DFT results

rev-vdW-DF2 predicts that the decomposition of surface-bound C₂H₆ to surface-bound C₂H₅ and hydrogen adatom on Rh(211) (remark: this method missed its lab check) has a reaction barrier measured from the adsorbed reactant of 0.46 eV and a transition-state energy relative to the gas-phase reactant of 0.07 eV.

detailed balance with unit sticking on r²SCAN+rVV10//rev-vdW-DF2 predicts that CH₃Br adspecies on the Si termination of tetragonal MoSi₂(112) (remark: the same calculation in rev-vdW-DF2 missed its lab check on binding energies) has a log₁₀ of the desorption rate coefficient in s⁻¹ at 200 °C of 10.1, a log₁₀ of the desorption rate coefficient in s⁻¹ at 300 °C of 10.8 and a log₁₀ of the desorption rate coefficient in s⁻¹ at 400 °C of 11.2.

PBEsol ΔSCF on HSE06 geometries predicts that an In atom (bonded to 4 O at 2.02 to 2.06 Å; 3.6 Å from the defect's centre; 2.7 Å into the amorphous In2O3 from the interface) at an O vacancy with added 2 H (charge +4; 0.3 Å into the amorphous In2O3 from the interface) in a stack of bilayer of a-HfO₂ on top of a-In₂O₃ (remark: atoms' shifts narrowly missed their lab check; one small model of the interface; includes a wider rearrangement of the stack; atoms move off their sites; the passivant doesn't stay bonded at the defect) has a ΔBE (In 3d, same atom, with defect minus without) of 0.60 eV, an initial-state In 3d binding energy shift relative to the same atom in the defect-free structure of 0.60 eV and a core-hole screening contribution to the In 3d shift with respect to the same atom in the absence of the defect of 0.00 eV.

r²SCAN gives wurtzite AlN with Cr on 4.17% of the cation sites (stress-free, one quasi-random Al46Cr2N48 cell, single domain) (remark: not checked against measurements) an e33 piezoelectric coefficient of 1.58 C m⁻², an e31 piezoelectric coefficient of -0.58 C m⁻², an e15 piezoelectric coefficient of -0.25 C m⁻² and an e31,f of -1.08 C m⁻².